Calculated properties

Compound & Space group & System & Method & Remark & Result \\
\hline
SiC4 & R3m & -2% biaxial strain in the (0001) plane & MACE-MPA-0 (machine-learned potential) & - & strain energy E$_{s}$ 13.06 meV/atom; average in-plane normal stress (+ tensile, − compressive) -13.83 GPa \\
TaWN2 & P3m1 & +2% biaxial strain in the (11-20) plane & PET-OMat-S (machine-learned potential) & - & strain energy E$_{s}$ 10.57 meV/atom; average in-plane normal stress (+ tensile, − compressive) 6.804 GPa \\
GeSi5 & I-4m2 & -2.25% biaxial strain in the (001) plane & GFN1-xTB (tight binding) & - & strain energy E$_{s}$ 9.484 meV/atom; average in-plane normal stress (+ tensile, − compressive) -3.091 GPa \\
CoFeVGe & F$\bar{4}$3m & -1.5% strain applied along the [111] axis & PET-OMat-S (machine-learned potential) & - & strain energy E$_{s}$ 2.286 meV/atom; tension-positive uniaxial stress -4.102 GPa \\
GeSi$_{4}$C$_{4}$Sn & P3m1 & biaxially strained by +1% in the (10$\bar{1}$0) plane & MACE-MPA-0 (machine-learned potential) & - & strain energy E$_{s}$ 1.820 meV/atom; average in-plane normal stress (+ tensile, − compressive) 2.129 GPa \\
Zn$_{3}$MgO$_{4}$ & P3m1 & biaxially strained by -1.2% in the (0001) plane & rigid-ion Morse (force field) & - & strain energy E$_{s}$ 1.934 meV/atom; average in-plane normal stress (+ tensile, − compressive) -2.244 GPa \\
dhcp Cu & - & +1% strain applied along the [11$\bar{2}$0] axis & DFT (PBE) & doubtful: it includes the strain energy of another functional's geometry & strain energy E$_{s}$ -2.839 meV/atom \\
covellite CuS & P63/mmc & +1.2% uniaxial strain along [0001] & MACE-MPA-0 (machine-learned potential) & - & strain energy E$_{s}$ 1.176 meV/atom; tension-positive uniaxial stress 1.812 GPa \\